DFT results

Compound; Space group; Functional; Remark; ΔHf [eV per atom]
LaTi2Zn4; I4/mmm, no. 139; PET-OMat-S (machine-learned potential); -; -0.26
AgCuIn2S4; I-4, no. 82; r2SCAN; -; -0.62
Ge3S2Se3Te; P3m1, no. 156; HSE06; doubtful: it includes the strain energy of another functional's geometry; -0.04
Cu2Ga2SeTe3; C2, no. 5; LDA; -; -0.29